Simulation summary

According to r2SCAN, diffusion of aluminum in bulk ruthenium (remark: this method missed its lab check) has an energy of the substitutional Al above the most stable state of Al there of 0.00 eV and an energy of the pair of substitutional Al and a vacancy on Ru sites above the most stable state of Al there of 2.63 eV.
At the PBEsol level, Al diffusion along the Σ7 (321)[-111] symmetric tilt grain boundary in bcc Mo (remark: the same calculation in r2SCAN missed its lab check) shows an energy of the substitutional Al above the most stable state of Al there of 0.00 eV, an energy of the pair of substitutional Al and a vacancy on Mo sites above the most stable state of Al there of 1.47 eV and an energy of the Al interstitial or interstitialcy above the most stable state of Al there of 1.47 eV.
At the RPBE level, Al transport along the Σ11 (332)/[1-10] symmetric tilt grain boundary in face-centred cubic Cu (remark: the same calculation in r2SCAN missed its lab check) shows an energy of the substitutional Al above the most stable state of Al there of 0.00 eV, an energy of the pair of substitutional Al and a vacancy on Cu sites above the most stable state of Al there of 0.46 eV and an energy of the Al interstitial or interstitialcy above the most stable state of Al there of 0.68 eV.